Simulation summary

When SrZn2AlSi (Imm2) is calculated with PET-OMat-S (machine-learned potential), the average volume per atom is 20.0 Å^3/atom. We ran PET-OMAD-S (machine-learned potential) on Y2PdAg (Fm-3m) and found that its average volume per atom is 21.7 Å^3/atom. When ZrCdGa2 (P4/mmm) is calculated with PBEsol (remark: doubtful), the average Fermi velocity is 7.644 10⁵ m/s. We ran evGW0@r2SCAN on KAgZn3O4 (Cm) and found that its calculated band gap is 1.75 eV. When Mg2Pb3 (R-3m) (under +1.2% shear between [0001] and [11-20]) is calculated with EAM (force field) (remark: doubtful: it relaxed to a cell whose proportions differ from the given one's by over 8%; without LO-TO splitting), the ω_max(Γ) is 188 1/cm. When B3 MgSe is calculated with r2SCAN, the density is 3.275 g/cm3, the mean nearest-neighbour distance is 2.572 Å, the unit-cell parameter a is 5.939 Å and the average distance d_avg from Mg to the 4 nearest atoms is 2.572 Å. Experimentally, MgSe (cubic) has a density of 4.2 g/cm³. When Co2Pt2NiAl (P4mm) is calculated with LDA+SOC, the total magnetic moment per atom is 0.50 μB/atom. When In5GaAs6 (P3m1) is calculated with LDA (remark: doubtful: it includes the strain energy of another functional's geometry), the ΔHf is -0.20 eV per atom. When MgZn3SSe3 (P3m1) is calculated with SCAN+rVV10, the ΔHf is -0.95 eV per atom. We ran r2SCAN on LaScOTe2 (P4/nmm) and found that its Voigt–Reuss–Hill shear modulus is 27.55 GPa, its Young's modulus (Voigt–Reuss–Hill average) is 71.54 GPa, its Γ-point frequency of the computational cell's topmost phonon branch is 498.0 1/cm, its ν_VRH is 0.298, its speed of sound (longitudinal, polycrystalline) is 4.085 km/s and its transverse acoustic velocity vT in polycrystalline form is 2.191 km/s. We ran PBEsol on ScTiRh (P4/nmm) (remark: without LO-TO splitting) and found that its ω_max(Γ) is 309 1/cm. We ran LDA on CaO (P63/mmc) and found that its lowest zone-center optical phonon frequency (negative if imaginary) is 193.7 1/cm.